When LiCd<sub>3</sub> intermetallic [#194] is calculated with DFT-r2SCAN, the mean atomic volume is 20 Å3/atom.